Calculated properties

According to r2SCAN, GeNb3S6 in #193 has a unscreened plasma energy of free electrons of 2.33 eV, a least unscreened plasma energy over polarisations of 0.75 eV, a lowest plasmon of 0.83 eV, a width of clear window above plasmon of 0.00 eV, a sunlight absorbed by an opaque piece of 65 % and a daylight through a 10 nm film of 35 %.

At the r2SCAN level, Ca4Cu5Ge3 in #8 shows a formation energy of -0.40 eV/atom.

According to r2SCAN, CaNb(BO3)2 in #148 has an electron effective mass of 11.00 m_e.

When CaTiO3 (Pnma) is measured, the refractive index is 2.35 (at 589 nm). When CaTiO3 (perovskite, orthorhombic, Pnma) is measured, the refractive index is 2.4 (at 589 nm, mean index). According to r2SCAN shifted to the HSE06 gap, CaTiO3 in Cmcm has a refractive index at 589 nm (along a) of 2.32, a refractive index at 589 nm (along b) of 2.32 and a refractive index at 589 nm (along c) of 2.31.

According to r2SCAN, CrRh5Ir2 in I4/mmm has a mean Bader basin volume (Cr) of 9.7 Å³, a mean Bader basin volume (Rh) of 14.2 Å³ and a mean Bader basin volume (Ir) of 14.8 Å³.

According to r2SCAN+SOC, TiVFeRu in #99 has a spin magnetisation of 0.17 T.

According to r2SCAN, Y2CrIr3 in #166 has a field gradient Vzz (Y) of 1.68 ×10²¹ V/m², a field gradient's asymmetry (Y) of 0.00, a field gradient Vzz (Cr) of -3.17 ×10²¹ V/m², a field gradient's asymmetry (Cr) of 0.00, a quadrupole coupling size (Cr) of 11.5 MHz and a highest NQR line (Cr) of 5.76 MHz.

According to r2SCAN, Cd2ScPaO6 in #146 has a formation energy of -2.79 eV/atom.

According to r2SCAN, BaScMg2 in #123 has an electrons per atom (filled shells, Ba 5p) of 6.0, a band centre from the Fermi level (filled shells, Ba 5p) of -14.17 eV, an electrons per atom (filled shells, Sc 3d) of 2.1 and a band centre from the Fermi level (filled shells, Sc 3d) of -0.86 eV.

According to r2SCAN+rVV10, KInI2 in #123 has an electron effective mass of 0.30 m_e.

According to r2SCAN, Au2AgSn in Pmmn has a states at Fermi level with spin-orbit coupling of 0.27 per eV per atom.

According to r2SCAN, Ti3RhPd2 in #47 has a nearest neighbours (Ti–Rh) of 2.70 Å, a nearest neighbours (Ti–Ti) of 2.70 Å and a nearest neighbours (Ti–Pd) of 2.74 Å.

According to HSE06, ZrTeSe4 in #12 has a calculated least direct gap of 0.96 eV, a calculated band gap with spin-orbit coupling of 0.81 eV and a calculated least direct gap with spin-orbit coupling of 0.81 eV.

At the r2SCAN level, Mg2Pd4Ag3 in #12 shows an interband ε2 (0.5 eV) of 73, an interband ε2 (0.75 eV) of 29, an interband ε2 (1 eV) of 20, an interband ε2 (1.25 eV) of 17, an interband ε2 (1.5 eV) of 14 and an interband ε2 (2 eV) of 13.

According to r2SCAN, YbAlPO in #26 has a mean Bader charge (Yb) of 1.53 e, a mean Bader charge (Al) of 2.37 e, a mean Bader charge (P) of -2.18 e and a mean Bader charge (O) of -1.72 e.

According to r2SCAN, MnRhIr2 in #119 has a states at Fermi level with spin-orbit coupling of 0.87 per eV per atom and a cohesive energy with spin-orbit coupling of 5.57 eV/atom.

At the r2SCAN level, Hf2Ag in #139 shows an elastic constant (C11) of 203 GPa, an elastic constant (C12) of 61.4 GPa, an elastic constant (C13) of 99.6 GPa, an elastic constant (C33) of 158 GPa, an elastic constant (C44) of 79.2 GPa and an elastic constant (C66) of 49.1 GPa.

According to r2SCAN, Sc39N34 in #164 has an electrons outside the atoms per formula unit of 3.41.

At the r2SCAN level, LaYPd2As2 in #164 shows an electrons per atom (filled shells, La 5d) of 2.0, a band centre from the Fermi level (filled shells, La 5d) of -3.26 eV, an electrons per atom (filled shells, La 4f) of 0.2, a band centre from the Fermi level (filled shells, La 4f) of -2.33 eV, an electrons per atom (filled shells, Y 4d) of 1.9 and a band centre from the Fermi level (filled shells, Y 4d) of -3.37 eV.

At the r2SCAN level, Pd2Ag6Au in #136 shows a unscreened plasma energy of free electrons of 7.10 eV, a plasmonic quality −ε1/ε2 at 633 nm of 0.75, a sunlight absorbed by an opaque piece of 28 %, a daylight through a 10 nm film of 38 %, a width of hyperbolic range of 0.00 eV and a mean interband ε2 from 800 to 2500 nm of 7.4.

At the r2SCAN+rVV10 level, K2BaHg2Se4 in #12 shows an electron effective mass of 0.22 m_e.

At the r2SCAN level, barium hexafluorogermanate in #225 shows an elastic constant (C11) of 117 GPa, an elastic constant (C12) of 10.4 GPa and an elastic constant (C44) of 4.6 GPa.

At the r2SCAN level, CuSnBi in #216 shows an elastic constant (C11) of 110 GPa, an elastic constant (C12) of 45.7 GPa and an elastic constant (C44) of 2.5 GPa.

At the r2SCAN+rVV10 level, Tl2BaNbBr8 in #10 shows an electron mass (at 10° from the normal to the bc plane) of 1.6 m_e, an electron mass (at 10° from c) of 3.0 m_e and an electron mass (along b) of 5.3 m_e.

At the r2SCAN level, Sc2CoPt9 in #123 shows a bulk modulus of 227 GPa.

According to r2SCAN+U, PbCo2(HPO4)(PO4)(OH)·H2O in #11 has an electrons per atom (filled shells, H 1s) of 0.3, a band centre from the valence band top (filled shells, H 1s) of -7.91 eV, an electrons per atom (filled shells, P 3p) of 1.1, a band centre from the valence band top (filled shells, P 3p) of -5.85 eV, an electrons per atom (filled shells, O 2p) of 5.1 and a band centre from the valence band top (filled shells, O 2p) of -3.88 eV.

According to r2SCAN, Na2C2O4 in P21/c has an elastic constant (C11) of 52.3 GPa, an elastic constant (C12) of 37.3 GPa, an elastic constant (C13) of 24.4 GPa, an elastic constant (C22) of 114 GPa, an elastic constant (C23) of 24.5 GPa and an elastic constant (C33) of 78.1 GPa.

According to r2SCAN+U, Ba2Ni(OH)6 in #14 has a distance to the next valence band of its spin of 0.36 eV.

At the r2SCAN level, HfFeRhAl in F-43m shows a bulk modulus of 176 GPa.

According to HSE06, CaAcSnN3 in Pmmn has a calculated least direct gap of 1.58 eV, a calculated band gap with spin-orbit coupling of 1.57 eV and a calculated least direct gap with spin-orbit coupling of 1.57 eV.

At the r2SCAN level, Ca2CuAu4Si3 in #115 shows a states at the Fermi level per eV per atom of its element (Ca 3d) of 0.27, a states at the Fermi level per eV per atom of its element (Cu 3d) of 0.082, a states at the Fermi level per eV per atom of its element (Au 5d) of 0.10 and a states at the Fermi level per eV per atom of its element (Si 3p) of 0.42.

At the HSE06 level, Pb4AtBr7 in #156 shows a calculated least direct gap of 2.81 eV, a calculated band gap with spin-orbit coupling of 1.35 eV and a calculated least direct gap with spin-orbit coupling of 1.35 eV.